{"compound": "(1 1 1)-oriented Pd₆BBi₂ surface", "space_group": "Fm3̄m, No. 225", "system": "t_film = 9.6 Å", "method": "r²SCAN", "E_vac − E_F [eV]": 4.51}
{"compound": "(0 0 1)-oriented Nb₂Sn surface", "space_group": "I4/mmm, No. 139", "system": "t_film = 4.5 Å", "method": "HISS", "electronic DOS in a window of about ±0.2 eV centered on the Fermi energy [states/eV per atom]": 0.963}